First-principles data

According to HSE06 on r²SCAN geometries, an O atom (bonded to 1 In and 2 Ga; 2.73 Å from the defect) at interstitial H (charge -1; as H on metal; nearest metals Ga at 1.6 Å, Zn at 1.8 Å, Zn at 2.9 Å, Zn at 3.2 Å and Zn at 3.3 Å) in a-InGaZnO$_4$ (remark: such values missed their lab check; a learned potential made the glass; the structure isn't a minimum in HSE06; usually not the lowest form at this charge) has a NQCC C_Q for ¹⁷O of 5.27 MHz.

At the RPBE ΔSCF on r²SCAN+rVV10 geometries level, an O atom (bonded to Ru) of intact adsorbed RuO4 on bare Ru(0001) surface (adsorbed at an areal density of 0.99/nm²) (remark: its lab check passed, but had no case like this; partly dissociated, with a bond stretched by over 18%; at best metastable, as a reacted form is lower) shows an E$_B$(O 1s) (E$_F$ = 0, calibrated to one experimental line) of 529.32 eV.

According to r²SCAN, an O atom (bonded to 2 In and 1 Ga; 3.20 Å from the defect) at an O vacancy holding one H (charge -1; as H on metal; the missing O was bonded to 4 In; nearest metals In at 1.7 Å, In at 1.9 Å, In at 2.2 Å, In at 3.1 Å and In at 3.7 Å) in amorphous InGaZnO_x (In/Ga/Zn molar ratio 10/1/1) (remark: not checked against measurements; a learned potential made the glass; it may ionize in a larger cell; metals trap two of the electrons, and in HSE06 such forms are almost never as stable as charge +1; without the cell's charged background, about 0.2 eV higher per unit of positive charge; with the core hole its sign may differ) has an initial-state O 1s core-level binding energy shift relative to the O average in the defect-free film of -0.14 eV and an initial-state chemical shift of the O 1s XPS binding energy from the same atom's defect-free value of -0.01 eV.

According to detailed balance with unit sticking on rev-vdW-DF2, AlF$_3$/Mo(321) (remark: this method missed its lab check on binding energies) has a log10 k$_{des}$ (s⁻¹) at 200 °C of -11.1, a log10 k$_{des}$ (s⁻¹) at 300 °C of -6.3 and a log10 k$_{des}$ (s⁻¹) at 400 °C of -3.0.

At the PBE0-D3(BJ) level, gaseous GaMe3(NH2Me) shows a molecular dipole of 4.32 D, a HOMO energy level of -6.71 eV, a calculated ΔE$_{HOMO}$-LUMO of 6.13 eV, a zero-point vibrational correction of 457.6 kJ mol⁻¹, an absolute entropy at 298 K (standard state) of 445 J/(mol K) and a harmonic vibrational frequency of the most intense IR band of 999 cm^-1.

According to r²SCAN, wurtzite Al$_{0.83}$Sc$_{0.17}$N with 16.7% La on the cation sublattice (zero stress, one Al$_{32}$Sc$_8$La$_8$N$_{48}$ special quasirandom structure (SQS), single-domain) (remark: the same calculation in r2SCAN+rVV10 missed its lab check) has a piezoelectric modulus d$_{33}$ of 12.8 pm/V, a piezoelectric modulus d$_{31}$ of -5.4 pm/V, a piezoelectric modulus d$_{15}$ of -8.1 pm/V and an effective piezoelectric coefficient d33,f of a clamped film along c of 7.76 pm/V.

At the r²SCAN level, the 10 O atoms (those within 4 Å of the defect) at interstitial H (charge -1; as H on metal; nearest metals In at 1.8 Å, In at 2.3 Å, In at 2.5 Å, In at 2.5 Å and In at 3.2 Å) in a-In$_2$O$_3$ (remark: not checked against measurements; a learned potential made the glass; usually not the lowest form at this charge; without the cell's charged background, about 0.2 eV higher per unit of positive charge) shows an average O 1s XPS binding-energy shift (initial-state approximation, referenced to the same atoms without the defect) of 0.01 eV.

At the r²SCAN+rVV10 level, the reaction O-H* + Si2Cl6 → O-Si(SiCl3)Cl2* + HCl (first ligand exchange; SiCl3 = trichlorosilyl) on low-cristobalite SiO$_2$(101) with 4.9 single silanol groups per square nanometre (1.63 nm² surface cell) (remark: not checked against measurements) shows a pre-reaction adsorption energy, negative when bound of -0.60 eV, a ΔE$_{rxn}$ from the separated reactants to the separated products of -0.57 eV, a reaction energy ΔE, separated reactants → adsorbed products (before desorption) of -0.75 eV and a desorption energy of the gas-phase product of 0.18 eV.

At the ωB97M-V//ωB97X-D3(BJ) level, the gas-phase dissociative electron attachment e⁻ + SnF4(NHMe2) → SnF3(NHMe2)⁻ (as loosely held pieces) + F (remark: not checked against measurements) shows an E$_{th}$ (thermochemical, 0 K) of 1.41 eV.

At the r²SCAN level, Sn at the coincidence interface of Cu(111) with O-terminated α-quartz SiO2(0001) (one solute atom per 0.66 nm², matched at 4:1 surface cells, rotated by 0°, SiO2 strained by 2.8% and 2.8%) (remark: this method missed its lab check; an idealized interface, with no sites tried inside the SiO2; the conductor would break within itself first; the bare oxygen-rich face may have a lower form) shows a free-surface minus interface segregation energy per solute atom (Rice-Wang, negative = embrittling), with the solute on the Cu fracture surface of -1.18 eV and a ΔW$_{sep}$ (solute on the Cu fracture surface) of -0.28 J/m².

At the optB88-vdW//rev-vdW-DF2 level, Hf(HI)NI adsorbed on the Hf/N termination of HfN(100) (remark: the same calculation in rev-vdW-DF2 missed its lab check; the program warned about an electronic state) shows a formation energy taking Hf(s), HI(g), NH$_3$(g) and H$_2$(g) as the reference states of -3.65 eV.

According to RPBE//rev-vdW-DF2, the reaction Mo(NH2)(Cp)* → MoCp(NH)* + H* on Mo/N-terminated β-Mo2N(001) has an activation energy from the adsorbed reactant of 0.98 eV.

According to ωB97M-V/SMD//B3LYP-D4, the conversion of NH$_2$OH and GeH$_2$(GeH$_3$)$_2$ to GeH(GeH$_3$)$_2$(ONH$_2$) and H$_2$ in an aqueous medium (undissociated species, c = 1 mol/L, pure H2O as implicit solvent only) (remark: checked against only a few measurements) has a Gibbs free energy of reaction at 25 °C of 9.4 kJ mol⁻¹ and an electronic energy change of the reaction of 14.1 kJ mol⁻¹.

According to r²SCAN, aluminum titanium nitride (AlTi$_4$N$_3$) (P6$_3$/mmc, no. 194) has a cell length a of 2.980 angstrom and a cell length c of 23.406 angstrom. When AlTi4N3 (P63/mmc) is measured, a = 2.99, c = 23.38 Å (hexagonal, 298 K).

According to r²SCAN with half a core hole, an O atom (neighbours In at 2.10 Å (which has 5 O), In at 2.12 Å (6 O), Zn at 2.13 Å (5 O), In at 2.14 Å (6 O)) in amorphous InGaZnO_x (In/Ga/Zn molar ratio 5/1/3) (quenched sample no. 4, free of defects, convolved with a 1 eV broadening function, energies calibrated on the observed peak of ZnO) (remark: not checked against measurements; a learned potential made the glass) has an O K-edge absorption intensity at the top of peak 1 of 2 (as a cross section) of 1.20 Mb and an O K-edge absorption cross section at the 2nd of 2 peaks of 1.05 Mb.

At the B2GP-PLYP-D3(BJ)//ωB97X-D3(BJ) level, gaseous GaMe3(SMe2) (name: (dimethyl sulfide)trimethylgallium) (remark: not checked against measurements; not a one-electron transition, so may not be a spectrum's first strong band) shows an anion VDE (anion is a weakly bound complex of fragments) of 3.36 eV.

According to optB88-vdW//rev-vdW-DF2, CHC* → CH* + C* on Pt(111) (remark: the same calculation in rev-vdW-DF2 missed its lab check) has an activation energy from the adsorbed reactant of 0.76 eV.

According to harmonic transition-state theory on optB88-vdW//rev-vdW-DF2, the reaction Al(Me-amd)Cl* → AlCl* + Me-amd* on Al/Co-terminated CoAl(110) (Me-amd: N,N'-dimethylacetamidinate) (remark: the same calculation in rev-vdW-DF2 missed its lab check on barriers) has a log10 of the rate constant of the forward reaction in s⁻¹ at 200 °C of 7.9, a log10 of the rate constant of the forward reaction in s⁻¹ at 300 °C of 8.3, a log10 of the rate constant of the forward reaction in s⁻¹ at 400 °C of 8.6 and a log10 of the reverse rate constant in s⁻¹ at 300 °C, per site at unit coverages of 10.2.

At the transition-state theory on optB88-vdW//r²SCAN+rVV10 level, the reaction Mo(CO)6 → Mo(CO)5* + CO at a full inhibitor layer of 1-octanethiol (bound by OctSH + OH* → C8H17S* + H2O; 4.5 per nm²) on amorphous Al$_2$O$_3$ with 7.2 OH/nm² (at a gas pressure of 10 Pa, in a 1.11 nm² simulation cell) (remark: not checked against measurements; from a constrained structure, not a true saddle; one patch of a glass that a learned potential made; the slab has a lower form; with estimated vibrations) shows a log10 of the surface reaction rate constant relative to the adsorbed state, k in s⁻¹, T = 250 °C of -33.1.

At the HSE level, P$_{\mathrm{O}}$ in corundum-type gallium(III) oxide (in the q = -1 charge state) shows a phosphorus–gallium distance for the 2 closest gallium neighbors of 2.15 angstrom, a harmonic phosphorus–gallium stretch constant for the 2 closest gallium atoms of 16.1 eV/Å², a P–Ga distance (3rd to 4th nearest Ga atoms) of 2.21 angstrom and a P–Ga stretching force constant for the 3rd to 4th nearest Ga atoms of 12.7 eV/Å².

According to r²SCAN+rVV10, single Cs atom on free-standing graphene with a six-atom vacancy (one ring removed) whose 6 edge atoms are each terminated by one F (adsorption configuration, supercell of 72 atoms excluding the adatom) has a work function of the atom-bearing side of 2.71 eV.

According to r²SCAN+rVV10, erbium-doped tetragonal HfO$_2$ (space group P42/nmc) with Er on 6.25% of its cation sites and compensating vacancies on 1.56% of its O sites (epitaxially strained to the (111) plane of the polar phase at -2% biaxial strain, in its own lowest-energy orientation, single Hf$_{30}$Er$_2$O$_{63}$ SQS) (remark: not checked against measurements; the tetragonal cell is distorted, and is tetragonal only on average; 4f levels left out) has a calculated energy band gap (counting any defect levels) of 4.86 eV.

According to r²SCAN+rVV10, SiH$_2$I$_2$ adsorbed at the bare (100) face of cubic TaN, distorted (coverage 0.65 per nm², reacted: split into SiH2I (on Ta) and I (on Ta), 1 I-Si bond opened) (remark: this method missed its lab check; the thin slab distorts; the surface is metastable, as it has a lower form; other products may be lower) has a reaction energy for chemisorption from the gas, with reaction at the surface (negative = exothermic) of -3.74 eV.

According to r²SCAN on r²SCAN+rVV10 geometries, a slab model of the orthorhombic Pca21 HfO$_2$ (011) surface (free-standing, 8 cation layers) (polar c axis, -3% in-plane biaxial strain, unpassivated) (remark: not checked against measurements; it may have no barrier to the lower form; only metastable) has an E$_{vac}$ at the face with positive polarisation charge referenced to E$_{vac}$ at the face with negative polarisation charge of -1.51 eV.

At the ωB97X-D3(BJ) level, gaseous InCl2(OEt)⁺ (doublet, cation of: dichloro(ethoxo)indium) (remark: the ion is at best metastable) shows a zero-point energy E$_{ZP}$ of 1.889 eV.

According to r²SCAN-D4//ωB97X-D3(BJ), dissociative electron attachment to gas-phase W(PF$_3$)$_2$ producing W(PF$_3$)⁻ and PF$_3$ (remark: not checked against measurements; a ground state's spin is unsure) has an E$_{th}$ (thermochemical, 0 K) of 0.49 eV.

At the ωB97M-V//ωB97X-D3(BJ) level, the protolytic elimination of H$_2$ from SiH$_2$Cl$_2$ + CH$_3$OH to form SiHCl$_2$OCH$_3$ in the gas phase (remark: this method missed its lab check on activation energies) shows a H(TS) − H(separated reactants) at 298 K on the singlet (S = 0) surface of 107.7 kJ mol⁻¹.

According to LAK + Boltzmann transport, (110) face of CsCl-type RuAl with an isolated C adatom in each surface cell (slab cell with in-plane area A = 101 Å^2) (remark: the same calculation in r2SCAN missed its lab check on pure metals) has a degree of diffuse electron scattering, 1 - p (0 when purely specular) of 0.553, a surface-scattering contribution to the resistivity–thickness product per surface, thick-film limit, averaged over current directions of 6.06 μΩ cm nm, a resistivity size-effect coefficient per surface, Δρ × t, thick-film limit, transport along [001] of 1.84 μΩ cm nm, a resistivity size-effect coefficient per surface, Δρ × t, thick-film limit, transport along [1$\bar{1}$0] of 10.28 μΩ cm nm, a diffuse scattering cross section per defect of 14.6 Å² and an increase in ρt over the clean surface, normalized to 1 defect per nm² of 1.60 μΩ cm nm.

According to r²SCAN, the 19 O atoms (those within 4 Å of the defect) at an O vacancy holding one H (charge -1; as H on metal; the missing O was bonded to 3 Ga; nearest metals Ga at 1.6 Å, In at 1.8 Å, Ga at 2.1 Å, Ga at 3.1 Å and Ga at 3.4 Å) in amorphous In-Ga oxide (In:Ga = 1:5) (remark: not checked against measurements; a learned potential made the glass; metals trap two of the electrons, and in HSE06 such forms are almost never as stable as charge +1; without the cell's charged background, about 0.2 eV higher per unit of positive charge) has an average O 1s XPS binding-energy shift (initial-state approximation, referenced to the same atoms without the defect) of -0.12 eV.

According to r²SCAN, phosphorus replacing silicon at the carbon-core 90° Shockley partial basal dislocation in silicon carbide (SiC) (P6$_3$mc, no. 186) (4H polytype, Burgers vector 1/3⟨1-100⟩, line along ⟨11-20⟩, glide plane (0001), core structure: glide set, with the double-period reconstruction, one defect per 12.3 Å of line) (remark: this method missed its lab check in Si) has a segregation energy to the dislocation for charge state +1, sign chosen so that positive means attraction of 0.34 eV.

According to r²SCAN, Pd$_{\mathrm{Ga}}$ in gallium(III) nitride (GaN) (remark: the spin is unsure) has a N$_{unpaired}$ (q = +2) of 1, a N$_{unpaired}$ (q = +1) of 2, a N$_{unpaired}$ (q = 0) of 3, a N$_{unpaired}$ (q = -1) of 2, a N$_{unpaired}$ (q = -2) of 1 and a Pd site-projected magnetic moment inside the PAW augmentation sphere, defect charge +2 of 0.43 Bohr magnetons.

According to r²SCAN, an O atom (bonded to 2 In and 1 Ga; 3.90 Å from the defect) at interstitial H (charge -1; as H on metal; nearest metals In at 1.8 Å, Ga at 1.9 Å, Zn at 3.3 Å, In at 3.4 Å and In at 3.4 Å) in amorphous In-Ga-Zn oxide (In:Ga:Zn = 2:2:1) (remark: not checked against measurements; a learned potential made the glass; usually not the lowest form at this charge; includes a lasting rearrangement of the glass; without the cell's charged background, about 0.2 eV higher per unit of positive charge; with the core hole its sign may differ) has an initial-state O 1s core-level binding energy shift relative to the O average in the defect-free film of -0.02 eV and an initial-state chemical shift of the O 1s XPS binding energy from the same atom's defect-free value of 0.07 eV.